First-principles data

lithium bismuth zinc oxide Li3BiZn2O6 in C2/m, No. 12
functional: PBEsol, with HSE06's band energies
electron momentum scattering time: 25 fs
electron mobility μe along the most favorable axis, from full electron–phonon matrix elements: 91 cm2/V·s
conduction-band density-of-states mass from the HSE06 band structure: 0.49 m_0
electron weighted mobility μw (mobility × DOS mass^(3/2)): 29 cm2/V·s
acoustic-mode share of the resistance to electron transport, to the nearest 5 percent: 0.0 %